Relaxed structures from a DFT study of interstitial O near the interface of amorphous Al2O3 on amorphous In3GaZn2O8

They can include metastable forms and reference structures, such as a clean host or a free molecule. Learned potentials proposed many of the starting structures, and made any amorphous part.

A periodic cell (Al104Ga20In60O317Zn40), relaxed in HSE06:
541
Lattice="11 11 0 -11 11 0 0 0 26.1985" pbc="T T T"
O -3.455 9.453 0.244
O 7.54 9.455 0.238
O 0.33 10.055 0.214
O 0.331 21.052 0.197
In -2.752 3.514 0.374
In -2.763 14.515 0.398
In 2.585 3.734 0.636
O -5.469 7.172 0.607
O 5.519 7.178 0.615
In 2.576 14.73 0.656
Zn -4.069 11.217 0.779
Zn 6.943 11.217 0.801
Zn -7.4 11.322 0.763
Zn 3.601 11.308 0.774
O -1.767 5.159 1.026
Ga -5.265 5.286 1.037
O -1.746 16.151 1.019
In 3.457 7.445 1.114
O 1.308 7.707 1.147
In -1.615 9.089 1.091
O -4.999 14.182 1.117
O 5.987 14.186 1.126
Ga -5.265 16.292 1.051
In 3.47 18.459 1.106
O 1.317 18.703 1.138
In -1.616 20.079 1.074
O 3.861 5.208 1.411
In 0.083 6.016 1.376
O 3.863 16.21 1.411
In 0.105 17.001 1.412
Zn 0.056 2.346 1.581
Zn 0.054 13.383 1.624
O -1.819 2.255 1.7
O -1.82 13.246 1.708
O 3.265 9.647 1.764
O -7.73 9.659 1.753
Zn -9.67 9.71 1.948
O -7.701 13.01 1.904
O 3.288 13.008 1.912
Zn 1.325 9.704 1.973
O 1.055 3.914 2.215
O 1.049 14.949 2.272
O -1.53 7.473 2.404
O -5.129 11.11 2.409
O 5.863 11.114 2.416
O -1.53 18.471 2.388
O -2.132 10.483 2.595
O 8.852 10.489 2.564
O -10.126 11.765 2.578
O 0.859 11.761 2.597
O -4.474 5.655 2.741
Zn -2.54 5.72 2.719
In -5.625 13.101 2.741
O -4.456 16.674 2.738
Zn -2.528 16.715 2.715
In 5.36 13.105 2.75
O -7.053 7.246 3.164
O 3.895 7.218 3.18
Zn 4.085 5.131 3.435
Zn 4.109 16.124 3.409
Zn -2.133 2.704 3.531
Ga -0.673 11.049 3.545
Ga 10.319 11.068 3.499
Ga -8.635 12.528 3.481
Ga 2.347 12.527 3.484
Zn -2.118 13.69 3.544
O 0.572 6.437 3.603
In 4.223 9.406 3.614
In -6.747 9.451 3.593
O 0.579 17.488 3.605
O 0.233 20.418 3.625
O 0.248 9.398 3.668
O 7.159 12.95 3.945
O -1.56 4.49 4.035
O -3.829 12.938 3.958
O -1.564 15.482 4.027
Ga -0.785 7.677 4.112
In 7.236 10.691 4.149
O -6.218 14.495 4.097
Ga -0.805 18.713 4.102
In 0.676 4.353 4.212
O -4.869 8.941 4.194
O 6.109 8.922 4.208
In -3.748 10.706 4.156
O 4.71 14.456 4.153
O 3.503 11.32 4.299
O -7.453 11.351 4.3
In 0.642 15.425 4.306
Zn 2.332 18.08 4.292
Zn 2.308 7.045 4.35
In -4.642 6.908 4.544
O -0.971 1.471 4.594
In 6.404 6.889 4.576
O -0.957 12.464 4.632
O 2.672 16.248 4.83
O 1.757 2.546 4.891
O 2.625 5.196 4.866
O 1.758 13.574 4.886
O -2.495 7.109 4.984
O -2.478 18.14 4.98
O -8.072 8.69 5.219
O 2.917 8.668 5.252
Zn 1.16 9.444 5.437
Zn 1.161 20.449 5.375
O -4.254 4.99 5.643
O -2.17 10.165 5.587
O 8.793 10.18 5.584
In -4.722 13.929 5.579
In 6.266 13.855 5.605
O -4.158 16.022 5.687
O -0.161 8.007 5.903
O -0.192 19.082 5.886
In -2.183 5.018 6.014
O -4.654 11.499 6.007
O 6.311 11.5 5.986
Zn 4.291 11.516 6.054
Zn -6.674 11.59 6.067
In -2.05 15.977 6.056
O -0.063 4.533 6.186
O 5.134 6.937 6.277
O -5.853 6.981 6.269
In 3.066 14.889 6.253
O 0.109 15.861 6.283
In 2.935 3.958 6.444
Zn 1.15 1.519 6.502
In -1.879 12.056 6.487
In 9.139 12.067 6.463
Zn 1.11 12.612 6.515
O 4.476 13.402 6.615
O -6.5 13.495 6.594
O -2.922 2.968 6.727
O -2.916 13.959 6.738
In -2.137 8.403 6.804
In -2.153 19.405 6.811
O -9.852 10.608 6.854
O 1.118 10.679 6.871
In -7.13 8.297 7.122
In 3.899 8.278 7.15
Zn 0.354 17.578 7.071
O 0.832 4.844 7.28
Zn -5.203 5.491 7.3
Zn 0.333 6.718 7.333
Zn -5.185 16.465 7.319
O -0.399 1.983 7.498
O -0.444 13.066 7.499
O -1.667 6.384 7.6
O -6.695 10.324 7.612
O 4.297 10.31 7.62
O -1.676 17.419 7.632
O 2.179 2.56 7.824
O 2.095 13.812 7.771
O 1.829 7.887 7.919
O 1.766 18.763 7.871
O -3.821 8.725 7.956
O 7.162 8.752 7.972
In -4.557 10.743 8
In 6.429 10.772 8
O 4.117 4.725 8.136
O 4.127 15.722 8.086
Ga 0.92 20.467 8.235
Ga 0.945 9.557 8.281
O -2.633 11.539 8.406
O 8.346 11.57 8.375
In -6.939 13.49 8.72
In 3.992 13.541 8.709
O -0.801 9.106 8.771
In -3.22 13.784 8.84
In 7.775 13.779 8.832
O -0.831 20.168 8.812
O -4.202 4.844 8.886
O -5.016 12.695 8.934
O 5.946 12.732 8.922
O -4.205 15.82 8.914
In 0.396 3.072 9.036
In 0.349 14.013 9.12
Zn -2.383 5.589 9.24
O -6.635 8.031 9.21
Zn -2.397 16.606 9.245
O 4.381 8.06 9.254
O -1.575 3.847 9.683
O -1.584 14.854 9.718
O -9.167 9.673 9.83
Zn 2.256 18.52 9.817
Zn 2.278 7.565 9.859
In -4.448 8.131 9.854
In 6.551 8.169 9.886
O 1.818 9.695 9.902
In -7.027 10.089 9.879
In 3.966 10.125 9.886
O 3.279 12.079 9.999
In 4.794 16.225 10.043
In 4.794 5.215 10.08
In 9.304 11.107 10.144
O -7.641 12.055 10.074
O -4.906 10.152 10.166
O 6.077 10.2 10.178
In -1.758 11.106 10.217
O -0.115 1.363 10.33
Ga -0.864 8.065 10.346
O -0.132 12.313 10.342
O 1.824 3.773 10.378
O -2.505 7.192 10.393
O 1.781 14.781 10.402
O -2.516 18.209 10.409
Ga -0.872 19.076 10.358
O 0.515 6.921 10.608
Zn -9.46 11.49 10.634
O 0.505 17.936 10.642
Zn 1.528 11.481 10.707
O -6.37 14.265 10.724
O 4.598 14.28 10.713
Zn -5.048 12.657 10.949
O -3.039 12.696 10.898
Zn 5.967 12.661 10.926
O 7.977 12.683 10.862
O 3.194 6.346 11.071
O -5.011 6.519 11.13
O 5.992 6.523 11.143
O 3.188 17.334 11.051
O -1.181 9.523 11.519
O -1.176 20.541 11.525
Ga -8.02 13.8 11.559
Ga 2.969 13.84 11.575
In -1.76 2.972 11.832
In 1.415 5.327 11.832
In -1.8 13.99 11.89
In 1.389 16.351 11.854
O -7.28 9.529 12.026
O 3.726 9.552 12.035
Zn -3.149 6.408 12.147
Zn -3.157 17.427 12.161
In -6.534 7.481 12.301
In 4.478 7.5 12.305
O -8.913 12.352 12.312
O 2.105 12.379 12.334
O -0.158 4.016 12.416
O -0.172 15.01 12.445
O -3.046 4.542 12.599
O -3.057 15.565 12.633
O -4.795 8.543 12.741
O 6.224 8.563 12.721
O -5.648 12.219 12.713
O 5.358 12.239 12.693
O 2.909 4.135 12.833
Zn -5.494 10.332 12.827
Zn 5.52 10.352 12.811
O 2.889 15.166 12.848
O -0.981 1.435 13.312
Ga -1.093 8.978 13.307
O -0.976 12.423 13.316
Ga -1.095 19.994 13.307
O -2.319 7.596 13.498
O -2.317 18.605 13.511
Ga 0.837 1.461 13.605
Ga 0.842 12.47 13.622
O 0.613 8.401 13.739
In -8.55 9.457 13.663
In 2.456 9.458 13.67
O 0.606 19.409 13.751
O 0.878 5.69 13.99
O 3.402 7.54 14.017
O 0.857 16.7 14.002
O 3.391 18.531 14.015
Al -0.049 4.235 14.141
Ga -5.095 13.045 14.226
Ga 5.898 13.06 14.216
O 5.678 14.903 14.243
Al -0.053 15.239 14.17
Al -3.473 4.222 14.28
O -5.324 14.887 14.269
Al -3.487 15.222 14.308
Zn 3.838 4.473 14.382
Zn 3.848 15.495 14.381
O -3.289 13.424 14.471
O 7.699 13.428 14.484
In -3.884 8.509 14.605
In 7.115 8.522 14.604
O -9.651 10.975 14.572
O 1.347 10.974 14.572
O 0.936 2.908 14.738
O -4.643 10.46 14.698
O 6.345 10.465 14.692
O -1.582 9.944 14.828
O 9.412 9.954 14.833
O 0.937 13.911 14.755
Al 0.737 7.098 14.943
O -1.559 4.509 15.02
Al 0.731 18.109 14.956
O -1.558 15.499 15.067
In -1.855 12.091 15.219
In 9.138 12.099 15.213
O -3.724 5.705 15.36
O -3.725 16.704 15.378
O -7.949 9.386 15.73
O 3.049 9.386 15.736
O 4.041 5.776 15.915
Al -2.032 5.97 15.95
O -0.806 7.264 15.855
Al -7.375 7.637 15.86
Al 3.626 7.636 15.861
O -5.747 12.577 15.947
O 5.243 12.583 15.935
O 4.043 16.776 15.919
O -0.809 18.27 15.871
O -5.388 7.683 15.955
O 5.612 7.686 15.954
Al -2.037 16.98 15.973
O 1.907 6.88 16.213
O 1.908 17.881 16.218
O 3.009 3.536 16.287
Al -1.242 8.97 16.306
Al -9.183 10.541 16.273
Al 1.814 10.537 16.275
Al -4.847 11.07 16.312
Al 6.144 11.077 16.305
O 3.007 14.538 16.296
Al -1.245 19.979 16.31
Al -5.236 5.86 16.398
Al 5.757 5.863 16.407
Al 1.217 2.658 16.496
Al 1.221 13.658 16.515
O -2.93 8.484 16.625
O 8.067 8.487 16.627
O -0.619 2.082 16.681
Al 2.373 5.201 16.706
O -0.617 13.079 16.69
Al 2.373 16.202 16.709
O -3.166 11.418 16.799
O 7.825 11.42 16.796
O 0.278 9.732 16.94
O -8.957 12.16 16.889
O 2.047 12.155 16.889
O 0.279 20.736 16.939
Al -6.461 13.88 16.963
Al 4.537 13.88 16.963
O 0.647 4.324 17.051
O 0.644 15.33 17.051
O -5.271 15.194 17.237
O 5.734 15.19 17.227
Al -1.225 3.59 17.405
O -5.509 9.853 17.404
O 5.487 9.859 17.402
Al -1.226 14.599 17.392
O -2.111 5.171 17.53
Al -4.472 8.282 17.495
Al 6.525 8.287 17.496
O -2.113 16.183 17.554
O -2.962 13.909 17.831
O 8.039 13.904 17.841
O -7.167 7.765 17.868
O 3.834 7.765 17.869
O -4.383 6.418 17.967
O -4.389 17.423 17.972
Al -3.738 4.476 18.114
Al -3.741 15.478 18.12
O -8.421 10.28 18.219
O 2.578 10.277 18.224
Al -6.929 9.418 18.341
Al 4.071 9.418 18.343
Al 7.908 12.248 18.349
Al -3.088 12.254 18.348
O 2.534 5.322 18.457
O 4.197 13.049 18.458
O -6.803 13.053 18.46
O 2.533 16.322 18.461
Al 0.821 9.64 18.678
Al -8.464 12.157 18.715
Al 2.535 12.153 18.716
Al 0.822 20.642 18.675
O 1.421 2.592 18.826
O 1.421 13.593 18.814
Al 2.69 6.981 18.956
Al 2.688 17.982 18.956
Al 1.09 4.391 19.084
Al 1.085 15.393 19.083
O -0.807 3.515 19.193
O 1.311 8.022 19.167
O -4.202 8.56 19.249
O -4.54 11.637 19.16
O 6.459 11.634 19.167
O -0.805 14.518 19.186
O 1.312 19.025 19.169
O 6.796 8.565 19.251
O -0.86 9.118 19.28
O -0.863 20.117 19.273
O -1.68 11.914 19.369
O 9.32 11.91 19.367
Al -0.121 1.873 19.548
O 0.025 5.777 19.454
Al -0.122 12.877 19.543
O 0.024 16.782 19.452
O -10.231 11.224 19.569
O 0.77 11.227 19.568
Al -3.806 6.831 19.695
Al -3.809 17.836 19.698
O -3.518 4.777 19.87
Al -0.354 7.464 19.914
O -3.521 15.777 19.875
Al -1.583 16.07 19.948
Al -0.355 18.466 19.913
Al -1.582 5.067 19.957
O -2.094 6.836 20.032
Al -5.934 12.579 19.969
Al 5.062 12.577 19.968
O -2.096 17.839 20.035
O -6.493 9.395 20.135
O 4.506 9.398 20.138
Al -4.643 10.025 20.281
Al 6.355 10.027 20.285
Al -1.532 10.384 20.262
Al 9.466 10.38 20.26
O -7.663 11.916 20.4
O 3.337 11.915 20.402
O 3.41 6.81 20.554
O 3.409 17.809 20.554
O 1.819 4.341 20.906
O -5.091 6.425 20.876
O 5.91 6.428 20.881
O 1.813 15.34 20.909
O -5.103 13.87 20.971
O 5.89 13.875 20.966
O -3.047 10.237 21.055
O 7.952 10.237 21.058
O 0.424 1.92 21.285
Al -6.198 7.803 21.293
Al 4.8 7.803 21.298
O 0.426 12.925 21.281
Al -4.882 15.671 21.326
Al 6.113 15.673 21.323
O -5.447 11.404 21.377
O 5.552 11.407 21.384
Al -7.225 10.519 21.47
Al 3.771 10.518 21.476
Al -10.068 11.207 21.47
Al 0.931 11.212 21.47
O -1.189 4.659 21.634
Al 2.92 5.526 21.649
O 0.128 7.455 21.627
O -8.937 9.847 21.551
O 2.058 9.851 21.554
O -1.183 15.661 21.626
Al 2.918 16.525 21.648
O 0.128 18.454 21.626
O -0.613 10.431 21.743
O 10.389 10.421 21.739
O -4.862 8.828 21.956
O 6.133 8.834 21.96
Al 1.354 3.12 22.086
Al 1.349 14.123 22.093
O 4.337 4.6 22.213
O 4.334 15.599 22.216
Al -4.504 12.709 22.301
Al 6.481 12.721 22.294
Al 1.673 8.176 22.394
Al 1.679 19.173 22.389
Al 0.083 5.777 22.523
Al 0.082 16.776 22.518
O -7.403 8.28 22.587
O 3.593 8.286 22.589
Al -3.471 9.603 22.641
Al 7.529 9.598 22.643
O -2.848 13.318 22.692
O 8.141 13.306 22.689
O -3.844 4.868 22.832
O 1.857 6.326 22.806
O -3.843 15.875 22.837
O 1.855 17.322 22.806
Al -2.204 4.11 22.979
O -8.262 13.431 23.009
O 2.733 13.433 23.017
Al -2.194 15.134 22.985
O 0.612 4.064 23.328
O -7.04 10.933 23.279
O 3.959 10.937 23.284
O 0.606 15.063 23.339
Al -0.585 10.008 23.432
O -10.003 11.428 23.429
O 0.994 11.432 23.435
Al -0.589 20.986 23.424
O -2.059 8.916 23.465
O -3.998 11.099 23.549
Al -6.877 14.411 23.508
Al 4.117 14.415 23.518
O -2.061 19.899 23.455
O 7.013 11.096 23.566
O -5.435 13.399 23.682
O 5.559 13.397 23.685
O -1.215 5.908 23.76
O -1.233 16.895 23.751
O 0.708 8.82 23.866
Al -8.37 11.869 23.873
Al 2.627 11.87 23.88
O 0.715 19.814 23.858
O -6.029 6.444 24.091
O 4.963 6.446 24.092
Al -4.483 5.77 24.236
Al -6.896 7.908 24.215
Al 4.095 7.91 24.219
Al 8.501 12.48 24.242
Al -4.491 16.772 24.239
Al -5.611 10.805 24.325
Al 5.387 10.806 24.333
Al -2.46 12.532 24.255
Al -1.792 7.396 24.411
Al -1.802 18.385 24.41
O 9.802 11.309 24.549
O -1.68 3.368 24.597
O -1.19 11.327 24.564
O -1.673 14.363 24.605
O -3.485 7.125 24.832
O -5.652 9.105 24.806
O 5.341 9.106 24.808
O -3.494 18.127 24.838
Al 0.056 3.82 24.955
Al 0.061 14.821 24.973
Al 0.513 0.577 25.329
O -7.007 14.38 25.291
O 3.987 14.38 25.301
O 2.776 8.045 25.359
Al 0.514 11.585 25.356
O 2.784 19.046 25.353
O -8.669 11.594 25.543
O -4.421 4.63 25.585
Al 0.981 8.411 25.628
O 2.332 11.59 25.552
O -3.556 12.787 25.636
O 7.438 12.781 25.641
Al -5.332 13.57 25.578
Al 5.66 13.567 25.587
O -4.422 15.639 25.591
Al 0.983 19.402 25.62
O 0.43 2.293 25.828
O -0.779 7.773 25.799
Al -4.495 8.212 25.813
Al 6.495 8.214 25.818
O -5.83 11.753 25.814
O 5.165 11.752 25.822
O -0.777 18.772 25.782
O 0.439 13.301 25.86
O 1.002 4.915 25.964
O 1.012 15.914 25.979
